DFT results

compound & symmetry & case & functional & remark & result \\
\hline
Ga₅AlN₅P & Cm & neutral P-on-N antisite defect (PN) (site 5 of 5), 36-atom cell, from the pure elements & r2SCAN+SOC & doubtful: it includes the strain energy of another functional's geometry & defect formation energy 2.32 eV \\
Co₃CuAl₂ & P4mm & - & PBEsol & without LO-TO splitting & top optical phonon 351 cm-1 \\
PtAu₄Ag (110) surface & Cmc2₁ & 8.4 Å film & HSE06 & - & calculated band gap 0.00 eV \\
ScPd₆Sb & P4/mmm & neutral vacancy on the Sc sublattice (VSc), 32-atom cell & N12 & - & density of states within about 0.4 eV of the Fermi level 0.513 states/eV per atom \\
ZrNi₆Si₄ & P6̄m2 & - & PET-OMat-S (machine-learned potential) & - & bulk modulus 183 GPa \\
ScTaRuIr & F4̄3m & Hf substitutional on Ta (HfTa), 1 in 8 & PBEsol & - & substitution energy -1.09 eV \\
Co₆Al₅Ge (010) surface & Cmmm & 18.0 Å film & r²SCAN & - & density of states within about 0.2 eV of the Fermi level 0.385 states/eV per atom; spin polarisation near the Fermi level 25.51 %; largest spin moment on one atom 1.123 μB \\
Ti₃Nb₂Al₂ (0001) surface & R3̄m & 20.0 Å film & HSE06 & - & calculated band gap 0.00 eV \\
MgZr₂N₃ (001) surface & Pnma & 14.3 Å film & mBEEF & - & work function 2.57 eV \\
HfPt₂S₆ & R3̄ & - & PET-OMAD-S+D3(BJ) (machine-learned potential) & doubtful: it relaxed to a cell whose proportions differ from the given one's by over 8% & volume 17.9 Å³/atom \\
YGe (001) surface & I4₁/amd & 16.0 Å film & r²SCAN & - & surface energy 0.98 J/m2 \\
HfZr₅N₆ & P6̄2m & - & v2-sregTM & - & density of states within about 0.4 eV of the Fermi level 0.589 states/eV per atom \\